ClCs (Pm-3m, #221), (110) slab, 16.8 Å thick layer by PBE+D4 -> theoretical Eg (direct) 4.268 eV; vs observed: bulk ClCs (Pm-3m): band gap 8.3 eV
Ti4InAlC2 (P-6m2), neutral In vacancy, 32-atom cell by DFT (LDA) -> DOS within ~0.4 eV of EF 0.490 states/eV per atom